DFT results

transition-state theory on HSE06-D3(BJ)//r2SCAN+rVV10 predicts that RuO4 adsorbed on a full inhibitor layer of acetic acid (bound by AcOH + NH2* → C2H3O2* + NH3; 4.3 per nm²) on amorphous Si3N4 with surface densities of 4.3 NH2 and 4.3 NH per nm² (surface cell area 1.16 nm²) (remark: not checked against measurements; one patch of a glass that a learned potential made; the slab has a lower form; with estimated vibrations) has an Arrhenius activation energy E_a,des for desorption of the intact molecule, T = 250 °C of 0.54 eV, a log10 of the rate coefficient for molecular desorption in s⁻¹ at 150 °C of 8.9, a log10 of the rate coefficient for molecular desorption in s⁻¹ at 250 °C of 10.2 and a log10 of the rate coefficient for molecular desorption in s⁻¹ at 350 °C of 11.0.

transition-state theory on optB88-vdW//r2SCAN+rVV10 gives MoO2Br2 adsorbed on a full inhibitor layer of bis(dimethylamino)dimethylsilane (bound by SiMe2(NMe2)2 + H* → SiC4H12N* + C2H7N; 2.1 per nm²), less one molecule per cell, on amorphous SiO2 surface with an OH density of 4.1 nm⁻² (surface cell area 1.45 nm²) (remark: not checked against measurements; one patch of a glass that a learned potential made; the reference layer relaxed to a lower form; the slab has a lower form; with estimated vibrations) an Arrhenius activation energy E_a,des for desorption of the intact molecule, T = 400 °C of 0.76 eV, a log10 of the rate coefficient for molecular desorption in s⁻¹ at 250 °C of 10.5, a log10 of the rate coefficient for molecular desorption in s⁻¹ at 400 °C of 12.2 and a log10 of the rate coefficient for molecular desorption in s⁻¹ at 550 °C of 13.2.